First-principles data

| compound | space group | case | functional | remark | result |
|---|---|---|---|---|---|
| Au1 Fr1 Se1 | Cmcm, #63 | - | PET-MAD-S 1.6 (machine-learned potential) | doubtful: it relaxed to a cell whose proportions differ from the given one's by over 8% | shear modulus (Hill average) 8.33 GPa; Young's modulus (Hill average) 20.23 GPa; Poisson's ratio (Hill average) 0.215 |
| Li2 Si1 Zn1(0001) surface | P63/mmc, #194 | 16.3 Å thick | rVV10 | - | density of states within about 0.2 eV of the Fermi level 0.089 states/eV per atom |